DFT-r2SCAN run on AlN, aluminum-site gold (Au_Al), charge -2 (remark: such values missed their lab check) finished: initial-state N 1s core-level shift ΔE_B with respect to the perfect crystal for the atom at 2.2 Å from the defect centre = -1.22 eV, initial-state N 1s core-level binding-energy shift relative to the perfect crystal, averaged over 3 atoms 2.3 Å from the defect center = -1.69 eV